r2SCAN+rVV10 gives Na7Sb6S13 in P-1 a ΔH_f of -0.81 eV atom⁻¹.
DFT-PBE gives trigonal CsCaYCl6 in P312 a ΔH_f of -2.37 eV atom⁻¹.
DFT (r2SCAN) predicts that trigonal Sr2CuH6 in P-3m1 has a ΔH_f of -0.35 eV atom⁻¹.
r2SCAN+rVV10 predicts that tetragonal Zr3Pt4Sb4 in I-42m has a ΔH_f of -0.99 eV atom⁻¹.
DFT (r2SCAN) gives orthorhombic Pd3Bi in Cmcm a ΔH_f of -0.23 eV atom⁻¹.
DFT (r2SCAN) gives Tl3AsSe3 in R3m a ΔH_f of -0.38 eV atom⁻¹.
DFT (r2SCAN) gives rhombohedral Na4V2(PO4)3 in R-3c a ΔH_f of -2.48 eV atom⁻¹.
DFT (r2SCAN) gives rhombohedral NdBO3 in R-3c a ΔH_f of -3.24 eV atom⁻¹.
r2SCAN+rVV10 gives monoclinic K6LaSb3 in C2/m a ΔH_f of -0.67 eV atom⁻¹.
DFT (r2SCAN) predicts that trigonal BaAlSiH in P-3m1 has a ΔH_f of -0.53 eV atom⁻¹.
DFT (r2SCAN) gives Lu2Ni3Si5 in Ibam a ΔH_f of -0.77 eV atom⁻¹.
optB86b-vdW predicts that gamma-PdCl2 in P21/c has a ΔH_f of -0.64 eV atom⁻¹. When PdCl2 (phase not stated) is measured, the formation enthalpy is -45.4 kcal/mol (298 K).